At the GW (G₀W₀@PBE) level, lithium aluminum hydride [P-43m] (ε_biax = +1.5% in the (110) plane, all other strains zero) shows a calculated smallest direct gap of 7.708 eV.